Simulation summary

1. VMgBiO$_{5}$ (P2$_{1}$/c), Cr$_\text{Mg}$, growth conditions most conducive to defect formation: r2SCAN with HSE06 band edges (remark: further charges may be stable) ΔE$_{f}$(q = +4) with the Fermi energy at the VBM -3.81 eV, ΔE$_{f}$(q = +3) with the Fermi energy at the VBM -3.90 eV, ΔE$_{f}$(q = +2) with the Fermi energy at the VBM -3.52 eV, ΔE$_{f}$(q = +1) with the Fermi energy at the VBM -2.53 eV, ΔE$_{f}$(q = 0) with the Fermi energy at the VBM 1.05 eV
2. CaAlSiO4F (C2/c), Ca vacancy: DFT-HSE06 (−2/−1) double acceptor level above the valence band 1.67 eV, (−2/−1) double acceptor level below the conduction band 5.59 eV
3. Cu$_{2}$TeBr$_{8}$ (C2/m): r2SCAN+rVV10 E$_{form}$ -0.28 eV/atom
4. SnInBa$_{2}$ (P2$_{1}$/m), (001)-oriented surface, Ba-terminated, with Sn beneath, from the bulk band edges: DFT-r2SCAN VBM depth below vacuum 1.91 eV
5. SnGaBaH (P3m1), N$_\text{Sn}$: r2SCAN with HSE06 band edges zero-phonon line (ZPL) for hole capture at q = 0 0.51 eV, relaxation energy for hole capture in charge state 0 0.10 eV, PL band maximum ħω_max for radiative capture of a VBM hole in charge state 0 0.41 eV, FWHM at 300 K of the luminescence from hole capture by a centre of charge 0 0.17 eV
6. CoGeTe (Pbca), (010)-oriented surface, Ge-terminated, with Co beneath, from the bulk band edges: DFT-HSE06 EA 4.45 eV
7. diamond-cubic Si, diffusion of interstitial boron, charge state +1: DFT-HSE06 3D migration barrier 0.75 eV
8. Mg2ZnN2 (I4/mmm), (001) surface, ending in Mg over N, from the bulk band edges: DFT-r2SCAN EA 2.24 eV
9. Ca3TeO6 (P21/c), N on O's site, site 4e at 0.17 0.18 0.45: DFT-HSE06 (0/+1) donor level above the valence band 1.39 eV, donor ionization energy (0/+1) 4.07 eV, acceptor ionization energy (−1/0) 2.50 eV, (−1/0) acceptor level below the conduction band 2.95 eV
10. Cu$_{2}$Pt$_{3}$Pd (P$\bar{3}$m1), (0001)-oriented surface, Pt-terminated, with Cu, Pt and Cu beneath: DFT-r2SCAN work function 5.69 eV
11. Cu$_{2}$CaSrAs$_{2}$ (P$\bar{3}$m1), (0001)-oriented surface, terminated by half a plane of Sr, with CuAs beneath: DFT-r2SCAN (remark: The ionisation energy lies outside the usual range, so it may be wrong) surface energy per unit area 1.09 J/m²
12. InHgAsSe (R3m), Sn$_\text{In}$: DFT-HSE06 (0/+1) donor level above the valence band 0.20 eV, donor ionization energy (0/+1) 0.00 eV
13. 2H-WSe$_{2}$, Ru$_\text{W}$: DFT-HSE06 PL FWHM (300 K, electron capture, initial charge +1) 0.23 eV
14. c-BN, C$_\text{N}$-O$_\text{N}$: DFT-r2SCAN (remark: at or just beyond a band edge in HSE06) (−2/0) transition level above the valence band 5.34 eV
15. GaS (P$\bar{6}$m2), Vac$_\text{S}$, 2g (0, 0, 0.35): r2SCAN+rVV10 with HSE06 band edges FWHM at 300 K of the luminescence from hole capture by a centre of charge -1 0.35 eV
16. ZB GaAs, Si$_\text{Ga}$-Vac$_\text{Ga}$: DFT-HSE06 (remark: v_Ga can rearrange into a lower defect) E$_{bind}$ (Si$_\text{Ga}^{•}$ + Vac$_\text{Ga}$′ ⇌ (Si$_\text{Ga}$–Vac$_\text{Ga}$)$^{×}$, energy released on pairing) 0.47 eV, E$_{bind}$ (Si$_\text{Ga}^{•}$ + Vac$_\text{Ga}$′′ ⇌ (Si$_\text{Ga}$–Vac$_\text{Ga}$)′, energy released on pairing) 0.69 eV, E$_{bind}$ (Si$_\text{Ga}^{•}$ + Vac$_\text{Ga}$′′′ ⇌ (Si$_\text{Ga}$–Vac$_\text{Ga}$)′′, energy released on pairing) 0.90 eV